Calculated properties

La5Sn4 (space group C2/m, monoclinic) | r2SCAN meta-GGA | mean distance from the Sn site to its first shell of neighbours: 3.082 Å
Sn5C3Ge2 (space group P3m1) | r2SCAN meta-GGA (remark: doubtful: a label or description may not fit the structure that was computed) | mean distance from the Sn site to its first shell of neighbours: 2.281 Å
Sn4ZrSTe9 (space group Cm, monoclinic) | r2SCAN+rVV10 | mean distance from the Sn site to its first shell of neighbours: 2.960 Å
Sn7S2SeTe4 (space group R3m, rhombohedral), on the lattice of Ge7S2SeTe4 | r2SCAN meta-GGA (remark: doubtful: the result may have an error that comes from the set-up or the analysis) | mean distance from the Sn site to its first shell of neighbours: 2.927 Å